Simulation summary

compound, system, functional, remark, Bader charge of the reacting Cl atom at the transition state [e]
Ru(0001) with a terrace Cl coverage of 4.0 nm⁻², "etch step *RuCl2 + *Cl → RuCl3(g) (the Ru is an adatom, and takes Cl from the terrace), 1.01 nm² surface cell", r2SCAN+rVV10, a structure isn't fully relaxed; other bonds change too, -0.49
bare Mo(110), "reaction MoCl5 → MoCl4* + Cl* at a full inhibitor layer of trimethylamine (bound by NMe3 → C3H8N* + ½ H2; 3.3 per nm²), 1.54 nm² cell", r2SCAN+rVV10, "the inhibitors move aside, over an unknown barrier", -0.65
W(110) with a terrace Cl coverage of 0.9 nm⁻², "etch step *WO2 + *Cl → WO2Cl(g) (the W is an adatom, and takes Cl from the terrace), 1.13 nm² surface cell", r2SCAN+rVV10, -, -0.63
Cu(100) with a terrace Cl coverage of 3.9 nm⁻², "etch step *CuCl + *Cl → CuCl2(g) (the Cu is an adatom, and takes Cl from the terrace), 1.01 nm² surface cell", r2SCAN+rVV10, -, -0.57